{"formula": "BiRuO3", "sg": "R3m, No. 160", "xc": "r2SCAN", "density of states N(E) averaged over approximately EF ± 0.2 eV [states/eV per atom]": 0.647}